* ordered In0.5Al0.5Cl3 (No. 5), +0.5% uniaxial strain along [100]: HSE06+D3 calculated electronic band gap 5.29 eV
* ordered Cd0.5Zn0.5S0.25Se0.75 (No. 160): MS2 calculated electronic band gap 0.94 eV